At the ωB97X-D3(BJ) level, the transition state of the gas-phase ligand exchange WH2Cp2 + Al(CH3)3 → WH(CH3)Cp2 + AlH(CH3)2 (on the singlet potential energy surface) shows a magnitude of the imaginary wavenumber of 511 cm^-1, a tungsten–aluminum interatomic distance for the additional bond joining the reactants of 3.24 Å, a W-Al MBO (additional reactant–reactant bond) of 0.23 and a total Hirshfeld charge of the reactant 1 fragment of 0.39 e. According to r2SCAN + transition-state theory with r2SCAN vibrations, iridium monosilicide (Pnma, #62) (0.2 atomic percent excess silicon) (remark: this method missed its lab check on diffusion in compounds; the perfect crystal would probably distort at 0 K; the crystal distorts easily, so it may depend on the cell; may not be converged with the cell's size; a lower path may exist) has an activation energy for net-transport (non-tracer) diffusion of Si along the c axis at 300 °C of 2.02 eV, a log10 of the mass-transport (non-tracer) diffusion coefficient of Si along the c axis in cm²/s at 100 °C of -31.4, a log10 of the mass-transport (non-tracer) diffusion coefficient of Si along the c axis in cm²/s at 300 °C of -21.9, a log10 of the mass-transport (non-tracer) diffusion coefficient of Si along the c axis in cm²/s at 400 °C of -19.2, a frequency factor D0 for net transport of silicon along c, as distinct from tracer diffusion of 8e-05 cm²/s and a ΔV* for Si diffusion ∥ c (net transport, not tracer) of -0.09 atomic volumes. According to r²SCAN, Sn solutes at the coherent Σ3 (112) twin, tilt axis [1-10], in bcc Mo (on Mo sites, solute coverage 8.22 atoms/nm²) (remark: the solute changed the boundary's structure) has a nearest-neighbor Sn-Sn distance (shortest) of 2.73 Å, a nearest-neighbor Sn-Mo distance (shortest) of 2.80 Å, a Bader partial charge on the Sn solute of -0.18 e and a segregation-induced normal expansion of the grain boundary, relative to the undecorated boundary of 0.22 Å. At the ωB97M-V/SMD//B3LYP-D4 level, the wet-etch step in which aqueous F⁻ breaks the Ti-O bond of the TiO2 cluster model TiF3-OTi(OH)3 (explicit solvation by 3 further H2O, 1 mol dm⁻³ etchant, mechanism in which the metal first coordinates the new ligand) (remark: this method missed its lab check; the metal has fewer neighbors than in many solids, so may react far more easily than its film; the metal may hold too few waters; ωB97M-V's barriers on metals are below measured ones; forms with a further bridge, which can be much lower, were left out) shows a Gibbs free energy barrier at 25 °C (largest rise from the reactants or any preceding minimum) of 51.0 kJ/mol and a lg(k/s⁻¹) per bond from Eyring theory at 25 °C and c(etchant) = 1 mol/L of 3.9.